At the r2SCAN level, YbGaGe (space group No. 194) shows a mean Bader basin volume (Yb) of 17.0 Å³, a mean Bader basin volume (Ga) of 19.8 Å³ and a mean Bader basin volume (Ge) of 26.2 Å³.
According to r2SCAN, Ti₄NbAu₃ (space group No. 123) has a mean Bader charge (Ti) of 1.24 e, a mean Bader charge (Nb) of -0.61 e and a mean Bader charge (Au) of -1.45 e.
At the r2SCAN level, Rb₃NiH₅ (space group No. 127) shows a distance to the next valence band of 0.00 eV.
According to r2SCAN, Li₂ScInO₄ (space group No. 10) has a mean Bader charge (Li) of 0.91 e, a mean Bader charge (Sc) of 2.06 e, a mean Bader charge (In) of 1.87 e and a mean Bader charge (O) of -1.44 e.
According to r2SCAN, Ba₃IrO₆ (space group No. 12) has an energy above hull of 0.0 meV/atom, a cohesive energy of 5.25 eV/atom, a density of 6.91 g/cm³ and a formation energy with spin-orbit coupling of -2.234 eV/atom.
According to r2SCAN+rVV10 shifted to the HSE06 gap, ordered Cs₀.₅Na₀.₅InI₂ (space group No. 10) has a theoretical onset above band gap of 0.38 eV, an onset of direct absorption at 10 per μm of 3.94 eV, a direct absorption at 589 nm of 0.00 per μm and an efficiency of an ideal solar cell 0.5 μm thick by direct absorption of 5.9 %.
At the r2SCAN+rVV10 shifted to the HSE06 gap level, CsCdAsCl₆ (space group No. 149) shows a refractive index at long wavelengths of 1.85, an electronic permittivity of 3.43, a refractive index at 589 nm of 1.91, a birefringence at long wavelengths of 0.009, a birefringence at 589 nm of 0.013 and a Abbe number of 19.
According to r2SCAN, KNaAmTaO₅ (space group No. 129) has an electrons per atom (filled shells, Ta 5d) of 2.5, a band centre from the valence band top (filled shells, Ta 5d) of -5.25 eV, an electrons per atom (filled shells, O 2p) of 4.9 and a band centre from the valence band top (filled shells, O 2p) of -3.96 eV.
At the r2SCAN+rVV10 level, NbRhS₄ (space group No. 31) shows an electron mass (along a) of 0.56 m_e, an electron mass (along b) of 4.7 m_e and an electron mass (along c) of 7.0 m_e.
According to r2SCAN shifted to the HSE06 gap, Yb₃O₄Br (space group No. 63) has a refractive index at long wavelengths of 1.86, an electronic permittivity of 3.46, a refractive index at 589 nm of 1.89, a birefringence at long wavelengths of 0.047, a birefringence at 589 nm of 0.055 and a Abbe number of 43.
At the r2SCAN level, Y₅CSe₄ (space group No. 139) shows a volume of 22.7 Å³/atom.
At the r2SCAN level, Rb₂AgCl₂F₂ (space group No. 139) shows a net moment of 0.14 μB/atom.
According to r2SCAN+rVV10, FrMnCmSe3 (space group Cmcm) has a volume of 31.8 Å³/atom.
At the r2SCAN level, ZrPO₄ (space group No. 8) shows a volume of 13.8 Å³/atom.
At the r2SCAN+rVV10 level, NaTe6 (space group C2/c) shows a volume of 33.2 Å³/atom.
At the r2SCAN level, Mg₄NiRh₃ (space group No. 166) shows a colour CIELAB (L*) of 82, a colour CIELAB (a*) of -1, a colour CIELAB (b*) of 3 and a colour CIELAB (C*) of 3.
At the r2SCAN level, CaNi₄GeP₂ (space group No. 123) shows a field gradient Vzz (Ca) of -1.01 ×10²¹ V/m², a field gradient's asymmetry (Ca) of 0.00, a quadrupole coupling size (Ca) of 1.00 MHz, a highest NQR line (Ca) of 0.214 MHz, a field gradient Vzz (Ni) of -1.87 ×10²¹ V/m² and a field gradient's asymmetry (Ni) of 0.50.
According to r2SCAN+rVV10, Ca₂InAlSe₅ (space group No. 36) has a bulk over shear modulus of 2.22, a longitudinal sound speed of 3.97 km/s, a transverse sound speed of 2.11 km/s, a mean sound speed of 2.36 km/s, a Debye temperature of 242 K and a minimum lattice thermal conductivity of 0.54 W/(m K).
According to r2SCAN+rVV10, C₁₂H₈ClN₃OS (space group No. 2) has a volume of 11.4 Å³/atom.
At the r2SCAN+rVV10 level, CsLi2TaSe4 (space group Ama2) shows a quadrupole coupling size (Ta) of 565 MHz and a highest NQR line (Ta) of 116 MHz.
At the r2SCAN level, ordered Hf₁.₅Zr₁.₅Al (space group No. 155) shows a mean Bader basin volume (Hf) of 20.7 Å³, a mean Bader basin volume (Zr) of 18.9 Å³ and a mean Bader basin volume (Al) of 24.2 Å³.
According to r2SCAN+rVV10, C6H8Cl4N4Pd (space group P21/c) has a mean Bader basin volume (Pd) of 20.6 Å³, a mean Bader basin volume (C) of 9.6 Å³, a mean Bader basin volume (N) of 12.1 Å³, a mean Bader basin volume (H) of 3.7 Å³ and a mean Bader basin volume (Cl) of 29.0 Å³.
At the r2SCAN level, PrCuSi (space group No. 194) (remark: metallic, and in good metals electrons carry most of the heat) shows a bulk over shear modulus of 1.80, a longitudinal sound speed of 5.09 km/s, a transverse sound speed of 2.87 km/s, a mean sound speed of 3.20 km/s, a Debye temperature of 346 K and a minimum lattice thermal conductivity of 0.80 W/(m K).
According to r2SCAN, GaAl₂ (space group No. 70) has a mean Bader basin volume (Ga) of 20.2 Å³ and a mean Bader basin volume (Al) of 14.7 Å³.
According to r2SCAN+rVV10 shifted to the HSE06 gap, NaPuTeSe (space group No. 160) has a refractive index at 589 nm (across c) of 3.47 and a refractive index at 589 nm (along c) of 2.59.
According to r2SCAN, Sc₃Co (space group No. 62) has a volume of 20.1 Å³/atom.
According to r2SCAN+rVV10, C₁₀H₁₂N₄O₅S₂Zn (space group No. 15) has an energy of formation of -0.43 eV/atom.
At the r2SCAN level, Sc3Pt2Ga (space group P4/mmm) shows a states at the Fermi level of 0.46 per eV per atom.
At the r2SCAN level, V₄AuSiC₂ (space group No. 187) shows a states at the Fermi level of 0.60 per eV per atom.
According to r2SCAN+U, Tl2Fe2O7 (space group R-3m) has a states at the Fermi level per eV per atom of its element (Tl 6s) of 0.011, a states at the Fermi level per eV per atom of its element (Tl 6p) of 0.005, a states at the Fermi level per eV per atom of its element (Fe 3d) of 0.15 and a states at the Fermi level per eV per atom of its element (O 2p) of 0.14.
According to r2SCAN shifted to the HSE06 gap, Cu2InO4 (space group I41/a) has a refractive index at long wavelengths of 2.76, an electronic permittivity of 7.64, a refractive index at 589 nm of 3.10, a birefringence at long wavelengths of 0.587, a birefringence at 589 nm of 1.155 and an onset of direct absorption at 1 per μm of 1.83 eV.
At the HSE06 level, C₁₁H₁₁ClN₂O₂S (space group No. 2) shows a theoretical least direct gap of 3.95 eV and a theoretical band gap with spin-orbit coupling of 3.91 eV.